{"formula": "CrLi3F6", "sg": "R3", "xc": "HSE06", "ΔH_f [eV per atom]": -3.09}